Simulation summary

We ran r²SCAN+rVV10 on the reaction P=O + NH3 → P(NH2)-OH of one molecule with one P=O bond in phosphosilicate glass with one P to eight Si (modelled as Si32P4O74) (at one 1.46 Å bond picked as typical, with the attacked P bonded to O at 1.46, O at 1.55, O at 1.57 and O at 1.57 Å, and the double bond's O to 1 P) (remark: barely checked against measurements; the glass is a bond-switching model; probably about 0.2 eV too low, to judge by coupled cluster on molecules) and found that its energy of the transition state with respect to the separated reactants (free molecule and glass) is 1.43 eV.

We ran RPBE on pseudomorphic Cu on fcc Co(100) (remark: the same calculation in r2SCAN+rVV10 missed its lab check on wetting) and found that its energy change per atom on transferring metal from its unstrained bulk to monolayer 1 (negative when it wets) is -0.20 eV, its ΔE per atom for adding monolayer 2 from unstrained bulk metal is 0.01 eV, its ΔE per atom for adding monolayer 3 from unstrained bulk metal is 0.00 eV, its change in surface free energy from the first ML at 0 K, with the metal chemical potential set to the bulk metal is -0.50 J/m², its binding energy per atom of the first monolayer relative to free atoms (positive = bound) is 3.24 eV and its subsurface burial energy of the first monolayer, per atom (negative if burial is favored) is 0.58 eV.

When the gas-phase dissociative ionization e⁻ + Si(OH)3(OMe) → Si(OH)2(OMe)⁺ + OH + 2 e⁻ is calculated with r²SCAN-D4//ωB97X-D3(BJ) (remark: not checked against measurements), the reaction threshold energy from thermochemistry at 0 K is 12.22 eV.

We ran DFT (r2SCAN) on interstitial H at the coincidence interface of C54 TiSi2(001) with Ru(0001) (one solute atom per 0.79 nm², matched at 1:3 surface cells, rotated by 29.9°, Ru strained by 2% and 1.4%, with a the shortest axis and c the longest) (remark: not checked against measurements; an idealized interface, with no sites tried inside the Ru; the conductor would break within itself first) and found that its free-surface segregation energy from an interstitial site in bulk TiSi2 (negative if bound) (solute on the Ru fracture surface) is -1.18 eV.

When the ligand transfer F* + Hacac → acac* + HF, which hands acac to a top Al atom (originally bonded to 4 F and 2 O) on amorphous AlOF (1.39 nm² surface cell) is calculated with ωB97M-V//r²SCAN+rVV10 (remark: not checked against measurements; one site of one small amorphous model; other bonds change too; the product has a lower form; the starting site has a lower form), the energy of the separated products relative to the separated reactants is 0.13 eV.

When an O atom (bonded to 2 In and 1 Ga at 1.79 to 2.12 Å) in reduced-density amorphous InGaZnO4 (ρ = 5.24 g cm⁻³) (pristine, quenched model 3) is calculated with LAK on r²SCAN geometries (remark: such values missed their lab check; a learned potential made the glass), the oxygen-17 quadrupolar coupling C_Q is 4.62 MHz.

When the recoil ejection of O from the surface of α-quartz SiO2(0001) with 9.7 geminal silanols per nm² (O recoil perpendicular to and away from the surface, site 1.51 Å below the outermost atom, 2 O–Si surface bonds, cell area 1.44 nm², 0 K) is calculated with PBEsol on r²SCAN geometries (remark: not checked against measurements), the rigid dissociation energy for loss of neutral O (no atoms relaxed) is 9.73 eV.

We ran scalar-relativistic r²SCAN on an isolated pair of neutral Li and Al atoms (lowest electronic state found, positive if the Al end is positive) and found that its electric dipole moment at an internuclear distance of 0.6 Å is -0.15 D, its electric dipole moment at an internuclear distance of 0.7 Å is -0.47 D, its electric dipole moment at an internuclear distance of 0.8 Å is -0.81 D, its electric dipole moment at an internuclear distance of 0.9 Å is -1.12 D, its electric dipole moment at an internuclear distance of 1 Å is -1.36 D and its electric dipole moment at an internuclear distance of 1.1 Å is -1.52 D.

When one Al atom on free-standing monolayer 1H-MoS2 with one S vacancy in the upper face, at 6% biaxial tension (at the transition state for passing through) is calculated with r²SCAN+rVV10, the vertical displacement from the sheet midplane, upward positive is 0.00 Å, the Bader charge of Al is 2.33 e, the Hirshfeld moment on Al is 0.05 μ_B, the total magnetization is 3 μ_B, the r_min(Al–S) is 2.23 Å and the r_min(Al–Mo) is 2.32 Å.

When single Co atom on suspended pristine single-layer 1H-WSe2, 4% biaxial tension applied is calculated with r²SCAN+rVV10 (remark: this method missed its lab check), the binding energy at the most stable site, relative to the free atom (positive = bound) is 2.69 eV, the energy of the transition state for crossing the sheet, with the free atom as zero is -1.58 eV, the most favorable site energy measured from bulk cobalt is 2.20 eV and the energy at the through-sheet saddle point with respect to bulk cobalt is 3.31 eV.

We ran PBEsol on HSE06 geometries on the germanium–vacancy pair (Ge_{Si}–V_{Si}) in elemental silicon (Si) (charge +1, spin 1/2, about Cs symmetry, nucleus: Si with 4 Si at 2.36 Å, 5.92 Å from the atom with the most spin) (remark: sensitive to the k-mesh) and found that its integrated spin magnetization in the atom's Voronoi volume is 0.017 electrons.

When CH4* on Ni(111) is calculated with rev-vdW-DF2, the vibrational zero-point energy change accompanying adsorption is 0.02 eV, the net QTAIM charge on the adsorbate is -0.02 e, the work function change upon adsorption at one adsorbate per 0.85 nm² is -0.10 eV and the harmonic ν_max of the adsorbate is 3049 cm-1.

We ran DFT (r2SCAN) on an O atom (bonded to 4 In; 3.61 Å from the defect) at an O vacancy (charge +2; the missing O was bonded to 4 In; nearest metals In at 2.0 Å, In at 2.2 Å, In at 2.3 Å, In at 3.0 Å and Ga at 3.2 Å) in amorphous InGaO_x (In/Ga = 3/1) (remark: such values missed their lab check; a learned potential made the glass) and found that its oxygen-17 quadrupolar coupling C_Q is 1.74 MHz and its quadrupolar asymmetry parameter ηQ is 0.84.

When the reaction Y(C2H5)* + F* + C2H6(g) → Y(C2H5)2* + HF(g) at a top Y atom (originally bonded to 8 F) on YF3(010) (1.66 nm² surface cell) is calculated with RPBE//r²SCAN+rVV10 (remark: not checked against measurements), the reaction energy of the ligand's uptake is 3.38 eV.

When Si2Cl6 adsorbed on Si-terminated C54-TiSi2(111) is calculated with optB88-vdW//rev-vdW-DF2 (remark: the same calculation in rev-vdW-DF2 missed its lab check), the binding energy to the surface (negative if bound) is -0.65 eV and the ΔEf (vs. HCl(g), SiH4(g), H2(g)) is -5.56 eV.

We ran HSE06 (partly with r²SCAN force constants) + T-matrix and Boltzmann transport on nitrogen at an interstitial site (N_{i}) in zinc-blende boron monophosphide (space group F-43m, No. 216) (q = +1, defect density 1×10²⁰ cm⁻³, without phonon-carrier scattering) (remark: the same calculation in r2SCAN missed its lab check on dopants that give free carriers; from a small supercell, whose images affect the defect strongly) and found that its κ_lat at 300 K with defect-induced IFC changes alone (defect mass set to zero) is 217 W/m·K.